DFT results

an O vacancy near the interface of amorphous La2O3 on amorphous SiO2 (6.0 Å into the amorphous SiO2 from interface 1, at a site bonded to 2 Si) was studied in TASK (remark: one site in one model; one charge is only metastable; the same calculation in HSE06 missed its lab check), where its transition level above valence band of amorphous La2O3 (+2/+1) equals -0.10 eV, its transition level above valence band of amorphous La2O3 (+2/0) equals -0.20 eV, its transition level above valence band of amorphous La2O3 (+1/0) equals -0.31 eV, its transition level above valence band of amorphous La2O3 (0/-1) equals 6.00 eV and its transition level above valence band of amorphous La2O3 (0/-2) equals 5.04 eV.